First-principles data

tetragonal BaCaNb2O6 (P4/mmm), -1.5% biaxial strain in the (001) plane / DFT (PBEsol) (remark: doubtful) / density of states within about 0.2 eV of the Fermi energy: 0.242 states/eV per atom